DFT results

* elementary step SiHCl$_3$* → SiHCl$_2$* + Cl* on the F-precovered (5.1 per nm²) Si-terminated IrSi(011) surface, axes b < a < c, A = 1.57 nm²: RPBE//rev-vdW-DF2 (remark: the saddle has no imaginary mode on a rigid slab; the saddle is mainly another motion than the bond's breaking) reverse activation barrier from the separately adsorbed products 1.37 eV, energy of the transition state relative to the gas-phase reactant 2.04 eV
* reaction HCOOH* → HCO* + OH* on Ru(0001) precovered with 1.3 dmbd per nm², 1.59 nm² cell, dmbd: 2,3-dimethylbutadiene: RPBE//rev-vdW-DF2 (remark: an adsorbed state may be short-lived) reverse activation barrier from the separately adsorbed products 0.60 eV